Calculated properties

formula  space group  system  functional  remark  result
Mg2LaInSi  I4mm  (100) surface, 8.8 Å film  mBEEF  doubtful: it includes the strain energy of another functional's geometry  surface energy 1.0 J/m²
Sc2Hf2Ir3  #166  substitutional Pd impurity at the Ir site (11-fold site), site fraction 1/21  TM  doubtful: it includes the strain energy of another functional's geometry  substitution energy 0.8 eV
Hf4SnC2Se  #187  substitutional S impurity at the Se site, site fraction 1/4  PET-MAD-S 1.6 (machine-learned potential)  -  substitution energy -0.7 eV
Sc3SeS2  #71  (100) facet, slab thickness = 5.5 Å  r2SCAN+SOC  -  work function 2.8 eV
ordered W0.5Mo0.5S1.5Se0.5  #8  isolated sheet, 3 monolayers  r2SCAN+D3(BJ)  doubtful  electron affinity 5.2 eV
CaIrAu  Imma  -  r²SCAN  -  volume 19 Å³ per atom
Cs2MnBr6  Fm-3m  (111) surface, 12.2 Å film  TASK  -  largest spin moment on one atom 3.621 μB
rhombohedral Al4C3  -  substitutional Na impurity at the Al site (1-fold site), 6.25% Na doping  r2SCAN+D3(BJ)  doubtful: the moment doesn't fit the electron count, so bands are partly filled on this k-mesh  net spin moment of the cell 1.285 μB; largest spin moment on one atom 0.472 μB